| Crystal | Symmetry | Case | Theory | Remark | Result |
|---|---|---|---|---|---|
| ordered TlGaS<sub>1.5</sub>Te<sub>0.5</sub> | Pm | - | DFT-PBEsol | doubtful: the gap is so narrow that the bands may be crossed or inverted | calculated band gap 0.05 eV |
| TaNb2VC2 | P3m1 | (11-20) surface, 4.6 Å film | DFT (r2SCAN) | - | surface energy 3.25 J/m2 |
| Co2 Ni2 Pt1 | R-3m | - | EAM (force field) | - | volume 11.8 Å³/atom |
| Sc4InGeC2 | P-6m2 | - | MACE-MPA-0 (machine-learned potential) | - | elastic constant C44 40.42 GPa; Poisson's ratio (Hill average) 0.249; longitudinal speed of sound in a polycrystal 5.727 km/s; transverse speed of sound in a polycrystal 3.312 km/s; elastic Debye temperature 419.9 K |
| Si6 V2 W1 | C222 | neutral W<sub>V</sub>, calculated in a cell of 36 atoms | HSE03 | - | density of states within about 0.4 eV of the Fermi level 0.292 states/eV per atom |
| TaWAu | - | (100) film, about 8 Å thick | hybrid DFT (HSE06) | - | density of states within about 0.2 eV of the Fermi level 0.505 states/eV per atom |
| ordered Cd<sub>0.5</sub>Zn<sub>0.5</sub>S<sub>0.5</sub>Se<sub>0.5</sub> | Pmn2<sub>1</sub> | (100) surface, 8.1 Å thick film | Stillinger-Weber (force field) | - | surface energy 0.93 J/m2 |
| Ag1 Ca1 N1 Rh1 Sr1 | Pmmm | - | DFT (r2SCAN) | - | density of states within about 0.4 eV of the Fermi level 0.369 states/eV per atom; shear modulus (Hill average) 37.67 GPa; Young's modulus (Hill average) 96.68 GPa; energy of mixing from Ca2RhAgN and Sr2RhAgN in the P4/mmm structure 16.35 meV/atom; Poisson's ratio (Hill average) 0.283; longitudinal speed of sound in a polycrystal 4.695 km/s |
| Bi2SSeI2 | - | Te substituting for I (site 2 of 2) in a sheet, 1 in 12 | SevenNet-0 (machine-learned potential) | - | substitution energy 0.78 eV |
| ordered Ta<sub>0.25</sub>Nb<sub>0.75</sub>O<sub>2</sub>F | Pmm2 | - | hybrid DFT (HSE06) | - | mean distance from Nb to its 6 nearest neighbours 1.967 Å |
| WNi12Zn3 | P4/mmm | - | PET-OMat-S (machine-learned potential) | - | bulk modulus 185 GPa |
| Ti5Si2Bi | Fmmm | Al substituting for Si, 1 in 8 | DFT (LDA) | - | density of states within about 0.4 eV of the Fermi level 1.106 states/eV per atom |
| Br1 La5 Sn3 | P6<sub>3</sub>/mcm | neutral V<sub>Br</sub>, 36-site supercell, all Δμ = 0 relative to the elemental phases | DFT (LDA) | doubtful: it includes the strain energy of another functional's geometry | formation energy 4.13 eV |
| Al1 Ga2 Hf2 | P4/mbm | - | DFT (r2SCAN) | - | lattice constant a 6.641 Å; lattice constant c 4.012 Å |
| Cr4 Ru1 | I4/m | - | OFR2 | - | density of states within about 0.2 eV of the Fermi level 1.126 states/eV per atom |
| C1 Hf6 N1 | P312 | - | DFT (LDA) | - | volume 16.8 Å³/atom |
| Nb2Se | - | (100) film, about 14 Å thick, with Sb for the outermost Nb | DFT-PBEsol | - | density of states within about 0.2 eV of the Fermi level 0.449 states/eV per atom |
| Al2 Bi1 Sb1 | - | (110) surface slab, about 9 Å thick, with phosphorus in place of the outermost bismuth | hybrid DFT (HSE06) | - | electron affinity 3.98 eV |
| Cd1 Mg1 Se3 Zn1 | Cm | Cu<sub>Zn</sub>, substituted fraction x = 1/6 | DFT (r2SCAN) | - | lattice constant a 13.90 Å; lattice constant b 4.191 Å; lattice constant c 5.841 Å; mean distance from the doped site to its 4 nearest neighbours 2.428 Å; change in volume per atom -0.428 % |
| As1 S5 Sc6 | C2/m | - | r²SCAN+SOC | - | formation energy -2.07 eV/atom |
| B4 Mo1 Re1 | Cm | - | TM | - | density of states within about 0.4 eV of the Fermi level 0.251 states/eV per atom |
| WMn2Si | Fm-3m | - | DFT (r2SCAN) | - | lattice constant a 5.749 Å |
| beta1-Ni<sub>3</sub>Si | - | Pt<sub>Ni</sub>, substituted fraction x = 1/24 | DFT (r2SCAN) | - | density of states within about 0.4 eV of the Fermi level 0.589 states/eV per atom |
| Gd1 O6 Sc2 Y1 | Pmn2<sub>1</sub> | - | SevenNet-l3i5+D3(BJ) (machine-learned potential) | - | shear modulus (Hill average) 75.81 GPa; Young's modulus (Hill average) 197.2 GPa; highest zone-centre vibration of the computed cell 651.6 cm⁻¹; energy of mixing from GdScO3 and YScO3 in the Pnma structure 0.107 meV/atom; Poisson's ratio (Hill average) 0.300; longitudinal speed of sound in a polycrystal 6.781 km/s |